gallium zinc oxide (amorphous, 1 Ga per 2 Zn), O atom (bonded to 3 Zn; 3.96 Å from the defect) at interstitial H (charge -1; as a hydroxyl; nearest metals Ga at 2.4 Å, Zn at 2.5 Å, Zn at 2.5 Å, Zn at 2.7 Å and Zn at 2.7 Å)
functional: LAK on r2SCAN geometries
remark: such values missed their lab check; a learned potential made the glass; metals trap two of the electrons, and in HSE06 such forms are almost never as stable as charge +1; includes a lasting rearrangement of the glass
quadrupole coupling C_Q of ¹⁷O: 4.27 MHz

the gas-phase protolysis Sn(CH3)2F2 + HF → Sn(CH3)F3 + CH4
functional: ωB97X-D3(BJ)
Sn-C distance (reacting bond in the first reactant): 2.10 Å
Sn-C Mayer bond order (reacting bond in the first reactant): 1.07
Hirshfeld charge on the Sn in the first reactant: 0.70 e
H-F distance (reacting bond in the second reactant): 0.93 Å
H-F Mayer bond order (reacting bond in the second reactant): 0.97

aqueous conversion of [Hg(C3H2O4)(OH)(H2O)]⁻ (T-shaped, singlet, ligand bound by 1 carboxyl O) to [Hg(C3H2O4)(OH)]⁻ (T-shaped, singlet, ligand bound by 2 carboxyl O), balanced by liquid water; ligand, in any protonation state: malonate
functional: PBE0-D3(BJ)/SMD//B3LYP-D4 with no outer waters
remark: not checked against measurements
standard Gibbs energy change at 25 °C: 3.0 kJ/mol

Si-O bond cleavage in Si(OH)$_{2}$-O of ring Si(OH)$_{2}$O(SiH$_{2}$O)$_{4}$ by H$_{2}$F$_{3}$⁻ in water (SiO$_{2}$ cluster model), plus 3 explicit H2O, etchant conc. 1 M, proceeding associatively
functional: ωB97M-V/SMD//B3LYP-D4
remark: this method missed its lab check
gas-phase electronic part of the Gibbs energy barrier at 25 °C: -75.6 kJ/mol
continuum solvation part of the Gibbs energy barrier at 25 °C: 39.4 kJ/mol
zero-point part of the Gibbs energy barrier at 25 °C: 9.1 kJ/mol
thermal enthalpy part of the Gibbs energy barrier at 25 °C: -3.4 kJ/mol
entropic (-TΔS) part of the Gibbs energy barrier at 25 °C: 66.9 kJ/mol

the reaction RhO(hfac)* → Rh(hfac)* + O* on Rh(211), hfac: hexafluoroacetylacetonate
functional: rev-vdW-DF2
Rh-O distance in the transition state (breaking bond): 2.84 Å
magnitude of the transition state's imaginary frequency (rigid slab): 169 cm-1
net Bader charge on the adsorbate in the transition state: -1.34 e
zero-point correction to the forward barrier: -0.01 eV

N_O defect near the interface between amorphous Al$_{2}$O$_{3}$ and the amorphous InGaZnO$_{4}$ beneath it, 0.6 Å deep in the a-InGaZnO$_{4}$ layer measured from interface 2, bonded to 1 Al, 1 Ga and 1 In
functional: HISS
remark: one site in one model; a metastable level in HSE06; the glass itself may hold the carrier; includes a wider rearrangement of the stack; not converged with the cell's size; an unsure charge correction; its depth differs with its charge; the same calculation in HSE06 missed its lab check
transition level above valence band of amorphous InGaZnO4 (+4/+3): 2.86 eV

interstitial O in amorphous In-Ga-Zn-O with an In:Ga:Zn atomic ratio of 2:1:2, site whose relaxed q = 0 state is a peroxy group, bonds in Å: first O to Ga 1.88 and In 2.24, second O to In 2.19 and 2.24
functional: r²SCAN
remark: a learned potential made the glass; not checked against measurements, and a related check on crystals missed; a single hole may be bound too weakly; one site in one model; includes a lasting rearrangement of the glass; a lower form of another sort isn't counted
transition level below conduction band (0/-1): 0.46 eV
transition level below conduction band (-1/-2): 0.96 eV
transition level above valence band (0/-1): 0.70 eV
transition level above valence band (-1/-2): 0.19 eV

gaseous Rh(SiH3), name: (silyl)rhodium
functional: binary-encounter-Bethe (BEB) theory on G0W0 levels//ωB97X-D3(BJ)
remark: not checked against measurements
total electron-impact ionization cross section at 10 eV: 0.456 Å²
total electron-impact ionization cross section at 12 eV: 1.55 Å²
total electron-impact ionization cross section at 15 eV: 3.73 Å²
total electron-impact ionization cross section at 20 eV: 6.65 Å²
total electron-impact ionization cross section at 30 eV: 10.0 Å²
total electron-impact ionization cross section at 50 eV: 12.1 Å²